{"formula": "amorphous SiO2 bearing 4.1 OH groups per square nanometer", "case": "C atom (in C5H9N2, which has no bond to the surface; bonded to H, C and N; one of 2 alike) of reacted 1,3-dimethylimidazol-2-ylidene (turned into C5H9N2 (with H from the slab, with no bond to the surface)), at a coverage of 0.69/nm²", "xc": "r2SCAN ΔSCF on r2SCAN+rVV10 geometries", "remark": "not checked against measurements; one small patch, and a learned potential made the glass; the surface is metastable, as it has a lower form; other products may be lower", "core-level C 1s binding-energy shift (relative to C bonded to H, C and N in gaseous IMe) [eV]": 1.24, "initial-state part of the C 1s shift (relative to C bonded to H, C and N in gaseous IMe) [eV]": 1.83, "final-state (screening) part of the C 1s shift (relative to C bonded to H, C and N in gaseous IMe) [eV]": -0.59}
{"formula": "monoclinic HfO2(-111) hydroxylated to 2.3 bridged and 2.3 terminal OH groups/nm²", "case": "C atom (bonded to H, N and C, and to Hf of the surface) of intact adsorbed pyrrole, at a coverage of 0.76/nm²", "xc": "r2SCAN ΔSCF on r2SCAN+rVV10 geometries", "remark": "not checked against measurements", "core-level C 1s binding-energy shift (relative to C bonded to H, N and C in gaseous pyrrole) [eV]": -0.60, "initial-state part of the C 1s shift (relative to C bonded to H, N and C in gaseous pyrrole) [eV]": 0.70, "final-state (screening) part of the C 1s shift (relative to C bonded to H, N and C in gaseous pyrrole) [eV]": -1.30}
{"formula": "bare Ru(0001) slab", "case": "C atom (bonded to 3 H and Pt, and to Ru of the surface; one of 2 alike) of intact adsorbed Pt(MeCp)Me3, at a coverage of 0.99/nm²", "xc": "r2SCAN ΔSCF on r2SCAN+rVV10 geometries", "remark": "not checked against measurements; partly dissociated, with a bond stretched by over 18%; at best metastable, as a reacted form is lower", "core-level C 1s binding-energy shift (relative to C bonded to 3 H and Pt in gaseous Pt(MeCp)Me3, after adding the adsorbate-free surface's work function) [eV]": -0.50, "initial-state part of the C 1s shift (relative to C bonded to 3 H and Pt in gaseous Pt(MeCp)Me3, after adding the adsorbate-free surface's work function) [eV]": 2.19, "final-state (screening) part of the C 1s shift (relative to C bonded to 3 H and Pt in gaseous Pt(MeCp)Me3, after adding the adsorbate-free surface's work function) [eV]": -2.69}